Simulation summary

According to HSE06, bismuth uranate in P-3m1 has a theoretical Eg^dir of 2.94 eV.
According to HSE06, GeSiF8 in P-421m has a theoretical Eg^dir of 8.56 eV.
According to PBE, K2CoH7 in Imm2 has a theoretical Eg^dir of 2.70 eV.
At the HSE06 level, Cs2KYBr6 in C2/c shows a theoretical Eg^dir of 5.58 eV.
According to r²SCAN, CaNiF6 in P42/m (no spin) has a theoretical Eg^dir of 2.49 eV.
At the HSE06 level, CsK2AgO2 in I4/mmm shows a theoretical Eg^dir of 2.93 eV and a mass per unit volume of 4.02 g/cc.
According to PBE0, Li2Mg(CO3)2 in R-3 has a theoretical Eg^dir of 8.16 eV, a mass per unit volume of 2.56 g/cc and an E_hull (compound itself excluded from the hull) of 23 meV/atom.
In the lab, YS2 (phase not stated) shows a density of 4.35 g/cm³ (x-ray). At the HSE06 level, YS2 in P21/c shows a theoretical Eg^dir of 1.97 eV, a mass per unit volume of 4.23 g/cc and an E_hull (compound itself excluded from the hull) of 34 meV/atom.